Simulation summary

When HfN4NbTi2 in C2/m is calculated with WC, the electronic density of states near the Fermi level (within about 0.4 eV) is 0.394 states/eV per atom.
We ran DFT (PBE) on RuSiW in P-62m and found that its electronic density of states near the Fermi level (within about 0.4 eV) is 0.866 states/eV per atom.
When InNi4Sb in P-6m2 is calculated with DFT (r2SCAN), the electronic density of states near the Fermi level (within about 0.4 eV) is 0.624 states/eV per atom.
When Ti on the Fe site (Ti_Fe) (site 2 of 2) in BiFe2LaO6 in R3 (25% Ti doping) is calculated with DFT (PBEsol), the electronic density of states near the Fermi level (within about 0.4 eV) is 0.352 states/eV per atom, the electron spin polarization in an energy window around EF is -95.27 %, the total magnetic moment per cell is 10 μ_B and the highest spin moment of any atom is 3.604 μ_B.
When Zr6NiTe2 in P-62m is calculated with AM05, the electronic density of states near the Fermi level (within about 0.4 eV) is 0.696 states/eV per atom.
We ran DFT (r2SCAN) on Sb substituting for Sn (site 1 of 3) in Sn3Si5 in R3m (under +1.6% of biaxial strain in the (0001) plane, 8.33% Sb) and found that its electronic density of states near the Fermi level (within about 0.4 eV) is 0.113 states/eV per atom.
When P substituting for S (next to 3 W) in WVS4 in P-6m2 (25% P) is calculated with TPSS (remark: doubtful: the run may have ended in a false, metastable or unconverged electronic or spin state), the electronic density of states near the Fermi level (within about 0.4 eV) is 0.732 states/eV per atom, the total magnetic moment per cell is 0.003 μ_B and the highest spin moment of any atom is 0.001 μ_B.
We ran DFT (r2SCAN) on a neutral monovacancy (V_Ag) in Ag (metallic silver) in Fm-3m (27-site supercell) (remark: doubtful) and found that its electronic density of states near the Fermi level (within about 0.4 eV) is 0.320 states/eV per atom.
We ran vdW-DF-cx on Be2Cr in P63/mmc (remark: doubtful) and found that its electronic density of states near the Fermi level (within about 0.4 eV) is 0.367 states/eV per atom.
When Ge on the Si site (Ge_Si) (site 3 of 4) in CoNi3Si4 in Pm (1/16 substitution) is calculated with DFT (PBE), the electronic density of states near the Fermi level (within about 0.4 eV) is 0.291 states/eV per atom.
When ThGeSe in I4/mmm is calculated with rev-vdW-DF2 (remark: doubtful), the electronic density of states near the Fermi level (within about 0.4 eV) is 0.214 states/eV per atom.
We ran PBE+D3(BJ) on Sb on the Te site (Sb_Te) in PtTe2 (platinum ditelluride) in P-3m1 (16.7% Sb doping) and found that its electronic density of states near the Fermi level (within about 0.4 eV) is 0.307 states/eV per atom.
When AuInSn in Amm2 is calculated with SCAN, the electronic density of states near the Fermi level (within about 0.4 eV) is 0.337 states/eV per atom.
We ran DFT (PBEsol) on CaF2-type nickel disilicide and found that its electronic density of states near the Fermi level (within about 0.4 eV) is 0.291 states/eV per atom.
When NbTe4W in P-6m2 is calculated with DFT-LDA, the electronic density of states near the Fermi level (within about 0.4 eV) is 0.473 states/eV per atom.
We ran DFT (r2SCAN) on Sn on the In site (Sn_In) (site 2 of 6) in As3In6PSb2 in Cm (1/12 substitution) (remark: doubtful) and found that its electronic density of states near the Fermi level (within about 0.4 eV) is 0.384 states/eV per atom.
We ran DFT (PBEsol) on the neutral H interstitial (H_i) in dhcp aluminium (48-site supercell) and found that its electronic density of states near the Fermi level (within about 0.4 eV) is 0.377 states/eV per atom.
When ordered TiSi0.5Ge0.5 in P2/m is calculated with DFT (PBE), the electronic density of states near the Fermi level (within about 0.4 eV) is 0.653 states/eV per atom.
We ran DFT (r2SCAN) on a neutral native N interstitial (N_i) in cubic zirconium(III) nitride (32-site supercell) and found that its electronic density of states near the Fermi level (within about 0.4 eV) is 0.302 states/eV per atom.
We ran DFT (PBE) on a neutral Co vacancy (V_Co) (site 1 of 3) in Co5Fe6Ni in Pmmm (24-site supercell) and found that its electronic density of states near the Fermi level (within about 0.4 eV) is 0.797 states/eV per atom, its electron spin polarization in an energy window around EF is -60.94 %, its total magnetic moment per cell is 50.47 μ_B and its highest spin moment of any atom is 2.839 μ_B.
When ZrBr3 (zirconium(III) bromide) in P63/mcm is calculated with DFT-LDA, the electronic density of states near the Fermi level (within about 0.4 eV) is 0.311 states/eV per atom.
We ran DFT (PBE) on B2 RuAl in Pm-3m and found that its electronic density of states near the Fermi level (within about 0.4 eV) is 0.738 states/eV per atom.
When WGeSi in I4mm is calculated with DFT (r2SCAN), the electronic density of states near the Fermi level (within about 0.4 eV) is 0.151 states/eV per atom.
When C on the Ge site (C_Ge) (site 2 of 6) in ordered Sn0.25Si0.25Ge0.5 in Pm (1/12 substitution) is calculated with DFT-LDA, the electronic density of states near the Fermi level (within about 0.4 eV) is 0.066 states/eV per atom.
We ran DFT (PBE) on the neutral B interstitial (B_i) in hexagonal nickel monotelluride ((0001)-oriented, in-plane biaxial strain of +0.5%, supercell size 32 atoms) and found that its electronic density of states near the Fermi level (within about 0.4 eV) is 0.619 states/eV per atom.
When a neutral C vacancy in ScNbInC in P-6m2 (32-atom cell) is calculated with DFT (PBE), the electronic density of states near the Fermi level (within about 0.4 eV) is 0.474 states/eV per atom.
When FeSe in P4/nmm (under -1.5% of biaxial strain in the (001) plane) is calculated with rev-vdW-DF2 (remark: doubtful), the electronic density of states near the Fermi level (within about 0.4 eV) is 0.844 states/eV per atom.
When SnTe4Zr in P-3m1 is calculated with rev-vdW-DF2, the electronic density of states near the Fermi level (within about 0.4 eV) is 0.396 states/eV per atom.
When Bi substituting for Mo in NbMoSe4 in P-6m2 (1 in 4) is calculated with DFT-LDA, the electronic density of states near the Fermi level (within about 0.4 eV) is 0.623 states/eV per atom.
When a neutral Nb-on-Mo antisite (site 2 of 3) in NbMo3S7Se in P3m1 (36-atom cell) is calculated with rev-vdW-DF2 (remark: doubtful), the electronic density of states near the Fermi level (within about 0.4 eV) is 0.280 states/eV per atom.
When Cl substituting for O in In2CO in P3m1 (1 in 9) is calculated with DFT (r2SCAN), the electronic density of states near the Fermi level (within about 0.4 eV) is 0.136 states/eV per atom.
When a neutral Al vacancy (V_Al) (next to 8 Al and 4 Nb) in ordered Ta0.5Nb0.5Al3 in P4/mmm (32-site supercell) is calculated with DFT (PBEsol), the electronic density of states near the Fermi level (within about 0.4 eV) is 0.304 states/eV per atom.